DFT results

Q: What does DFT-r2SCAN give for tetragonal Ca2NiPtN (No. 123)?
A: The logarithmic volume derivative of the magnetic moment is 0.75 and the B is 88.8 GPa.

Q: What does DFT-r2SCAN give for EuBO3 (P-1)?
A: The O 2p electron count per atom (filled states) is 4.8 and the centroid of the occupied O 2p PDOS (E_VBM = 0) is -2.97 eV.

Q: What does r2SCAN+rVV10 give for Ba3OS2 (P-3m1)?
A: The calculated minimum direct energy gap is 2.48 eV.

Task: estimate the DFT-r2SCAN result for tetragonal SrCu4SbP2 (No. 123).
Answer: reflectance at a wavelength of 450 nm 34 %, reflectance at a wavelength of 550 nm 33 %, reflectance at a wavelength of 633 nm 40 % and reflectance at a wavelength of 650 nm 40 %

Task: estimate the r2SCAN+rVV10 shifted to the HSE06 gap result for C16H14IN3O2 (P1).
Answer: refractive index at 589 nm in a direction 16° from the a axis 1.65, refractive index at 589 nm for light polarized at 20° to b 1.92 and principal refractive index at 589 nm (axis inclined 24° to c) 2.11

Task: estimate the DFT-r2SCAN result for tetragonal LaMg6Ag2 (No. 123).
Answer: NN Ag–Ag separation 2.73 Å, shortest Mg–Ag bond length 2.78 Å, NN Mg–Mg separation 3.15 Å and shortest La–Ag bond length 3.43 Å

Q: What does DFT-r2SCAN give for tetragonal Pd2Ag6Au (No. 136)?
A: The ratio of absorption cross-section to particle volume for a small sphere suspended in water at wavelengths of 400 to 700 nm is 28 μm²/μm³ and the ratio of absorption cross-section to particle volume for a small sphere suspended in water at wavelengths of 700 to 1350 nm is 5.0 μm²/μm³.

Task: estimate the DFT-r2SCAN result for Sr(AsF6)2 (Pm-3m).
Answer: electric field gradient V_zz at As 3.00 ×10²¹ V/m², asymmetry parameter η of the As EFG tensor 0.00, As quadrupolar coupling magnitude 22.6 MHz and position of the highest-frequency peak in the arsenic NQR spectrum 11.3 MHz

Q: What does DFT-r2SCAN give for tetragonal NaTlMg2F6 (No. 123)?
A: The average electron effective mass is 0.62 m0.

Q: What does DFT-r2SCAN give for C54 titanium digermanide (No. 70)?
A: The Ti 3d electron count per atom (filled states) is 3.1, the titanium 3d band centre (filled states only, Fermi level at zero) is -1.74 eV, the Ge 4s electron count per atom (filled states) is 1.4, the germanium 4s band centre (filled states only, Fermi level at zero) is -8.52 eV, the Ge 4p electron count per atom (filled states) is 2.7 and the germanium 4p band centre (filled states only, Fermi level at zero) is -3.76 eV.

Task: estimate the DFT-r2SCAN result for monoclinic Co2Te5 (No. 15).
Answer: average QTAIM charge of Co 0.17 e and average QTAIM charge of Te -0.07 e

Q: What does DFT-r2SCAN give for the 57Fe Mössbauer parameters of tetragonal ScFe2P2 (No. 139)?
A: The isomeric shift of Fe referred to alpha iron is 0.16 mm/s, the quadrupole splitting ΔE_Q of Fe is -0.12 mm/s, the electric field gradient V_zz at Fe is -0.70 ×10²¹ V/m² and the asymmetry parameter η of the Fe EFG tensor is 0.00.

Task: estimate the DFT-r2SCAN result for orthorhombic La4PtCu3 (No. 25).
Answer: calculated band gap 0.00 eV

Task: estimate the DFT-r2SCAN result for trigonal Rb2TcF6 (No. 164).
Answer: average QTAIM charge of Rb 0.93 e, average QTAIM charge of Tc 2.39 e and average QTAIM charge of F -0.71 e

Task: estimate the DFT-r2SCAN result for tetragonal Ag3Au4Ga (No. 139).
Answer: modulus of rigidity (G) 23.3 GPa, Young's modulus of elasticity 65.8 GPa, Poisson's ratio 0.41, theoretical density 14.2 g/cm3, B 123 GPa and A_U 1.3

Task: estimate the DFT-r2SCAN result for monoclinic SrNi3Ge2 (No. 12).
Answer: resistivity × MFP, worst axis 30.8 ×10⁻¹⁶ Ω m²